DFT-r2SCAN run on titanium tantalum boride TiTa4B6 (Cmmm) finished: formation energy = -0.94 eV/atom
r2SCAN+rVV10 run on sodium mercury gold bromide Na2HgAuBr6 (P1) finished: mean electron effective mass = 6.90 m_e
DFT-r2SCAN run on silver lead rhodium fluoride AgPbRhF6 (P4_2nm) finished: mean Bader charge (Ag) = 0.83 e, mean Bader charge (Pb) = 1.65 e, mean Bader charge (Rh) = 1.67 e, mean Bader charge (F) = -0.69 e
DFT-r2SCAN run on MgZnIn2 (P4/mmm) finished: mean Bader basin volume (Mg) = 7.2 Å³, mean Bader basin volume (Zn) = 21.7 Å³, mean Bader basin volume (In) = 27.9 Å³
DFT-r2SCAN run on Sc6IrP2 (P-62m) finished: reflectance (450 nm) = 33 %, reflectance (550 nm) = 39 %, reflectance (633 nm) = 52 %, reflectance (650 nm) = 54 %
DFT-r2SCAN run on bismuth magnesium oxide BiMg2O4 (C2/m) finished: colour CIELAB (L*) = 45, colour CIELAB (a*) = -7, colour CIELAB (b*) = -1, colour CIELAB (C*) = 7
r2SCAN+rVV10 run on In2PoSe2 (I4_1md) finished: formation energy = -0.54 eV/atom
DFT-r2SCAN run on intermetallic La14MgSn (P4/mmm) finished: log moment slope with log volume = 2.71, hydrostatic bulk modulus = 27.3 GPa